Simulation summary

CoNi3Cu4 (R3m) by DFT (PBEsol) (remark: without LO-TO splitting) => highest zone-center phonon 294 cm⁻¹
Pd2NiTe6 (P-31m) by PET-OMat-S (machine-learned potential) (remark: without LO-TO splitting) => highest zone-center phonon 202 cm⁻¹
Y3AgCu2 (P4/mmm) by DFT (PBEsol) (remark: without LO-TO splitting) => highest zone-center phonon 161 cm⁻¹
LaSnSbO6 (P312) by DFT (PBEsol) (remark: without LO-TO splitting) => highest zone-center phonon 654 cm⁻¹
Pd7Al3 (C2/m) by MACE-MPA-0 (machine-learned potential) (remark: without LO-TO splitting) => highest zone-center phonon 289 cm⁻¹
Sr2Ag2Ga (C2/c) by PET-MAD-S 1.6 (machine-learned potential) (remark: without LO-TO splitting) => highest zone-center phonon 154 cm⁻¹
Ba2MgBi2 (Cmc2_1) by DFT (PBEsol) (remark: without LO-TO splitting) => highest zone-center phonon 217 cm⁻¹
ZrTi4 (I4/m) by PET-MAD-S 1.6 (machine-learned potential) (remark: without LO-TO splitting) => highest zone-center phonon 193 cm⁻¹
La6Co2Pd (P-31m) by DFT (PBEsol) (remark: without LO-TO splitting) => highest zone-center phonon 152 cm⁻¹
HfTiNiSi2 (I-4m2) by PET-OMat-S+D3(BJ) (machine-learned potential) (remark: without LO-TO splitting) => highest zone-center phonon 533 cm⁻¹
BaAu3Bi3 (P6_3/m) by DFT (PBEsol) (remark: without LO-TO splitting) => highest zone-center phonon 113 cm⁻¹
LaRuIrB2 (I-4m2) by DFT (PBEsol) (remark: without LO-TO splitting) => highest zone-center phonon 596 cm⁻¹
LiBaGaP2 (C2/m) by PET-OMat-S (machine-learned potential) (remark: without LO-TO splitting) => highest zone-center phonon 446 cm⁻¹
Pt4Pd5Zn4 (I4/m) by PET-OMat-S (machine-learned potential) (remark: without LO-TO splitting) => highest zone-center phonon 209 cm⁻¹
NiCuAl (Cmcm) by DFT (PBEsol) (remark: without LO-TO splitting) => highest zone-center phonon 343 cm⁻¹
Co2NiCu2 (I4mm) by DFT (PBEsol) (remark: without LO-TO splitting) => highest zone-center phonon 291 cm⁻¹
ScZr3Ru4 (R-3m) by MACE-MPA-0 (machine-learned potential) (remark: without LO-TO splitting) => highest zone-center phonon 244 cm⁻¹
InSn5 (Cmmm) by PET-OMat-S (machine-learned potential) (remark: doubtful: it relaxed to a cell whose proportions differ from the given one's by over 8%; without LO-TO splitting) => highest zone-center phonon 91 cm⁻¹
Ti2MoSb (P4/mmm) by PET-OMat-S (machine-learned potential) (remark: without LO-TO splitting) => highest zone-center phonon 261 cm⁻¹
PtPd3P (C2/m) by DFT (PBEsol) (remark: without LO-TO splitting) => highest zone-center phonon 344 cm⁻¹
CaMg2Zn9 (C2/m) by PET-MAD-S 1.6 (machine-learned potential) (remark: without LO-TO splitting) => highest zone-center phonon 255 cm⁻¹
CaMg2S3 (P-3m1) by PET-MAD-S 1.6 (machine-learned potential) (remark: without LO-TO splitting) => highest zone-center phonon 377 cm⁻¹
Fe2CoAl (F-43m) by DFT (r2SCAN) (remark: doubtful; without LO-TO splitting) => highest zone-center phonon 360 cm⁻¹
Ag8Sn3 (C2/m) by DFT (PBEsol) (remark: without LO-TO splitting) => highest zone-center phonon 146 cm⁻¹
Pt2NiCu3 (C2/m) by PET-OMat-S (machine-learned potential) (remark: without LO-TO splitting) => highest zone-center phonon 247 cm⁻¹
BeHgZn2S4 (R3m) by MACE-MPA-0 (machine-learned potential) (remark: without LO-TO splitting) => highest zone-center phonon 518 cm⁻¹
GaAl4AsSb4 (R3m) by PET-OMat-S (machine-learned potential) (remark: without LO-TO splitting) => highest zone-center phonon 348 cm⁻¹
Mo6Cr7 (R-3m) by SevenNet-0 (machine-learned potential) (remark: without LO-TO splitting) => highest zone-center phonon 331 cm⁻¹
Pt4Pd3Sb (I4/mmm) by DFT (PBEsol) (remark: without LO-TO splitting) => highest zone-center phonon 205 cm⁻¹
Sc6Sb5Se (C2/m) by DFT (PBEsol) (remark: without LO-TO splitting) => highest zone-center phonon 243 cm⁻¹
Ca2Rh (I4/mcm) by PET-OMat-S (machine-learned potential) (remark: without LO-TO splitting) => highest zone-center phonon 211 cm⁻¹
Cd3Zn2S2Se3 (R3m) by PET-MAD-S 1.6 (machine-learned potential) (remark: without LO-TO splitting) => highest zone-center phonon 323 cm⁻¹